In experiments on unstrained MnCo2Sn (L2_1, Fm-3m), the ordered moment is 4 μB (for Mn). We ran HSE06 on MnCo₂Sn (space group Fm3̄m) (+1% isotropic strain within the (111) plane) and found that its density of states within about 0.2 eV of the Fermi level is 0.596 states/eV per atom, its spin polarisation near the Fermi level is -53.72 % and its largest spin moment on one atom is 3.826 μB.

We ran PBEsol on Ta2MnSe4 (space group C2/m) (spins parallel) and found that its lattice constant a is 13.81 Å, its lattice constant b is 3.462 Å, its lattice constant c is 6.268 Å, its density is 9.036 g/cm³ and its mean distance to the nearest neighbour is 2.579 Å.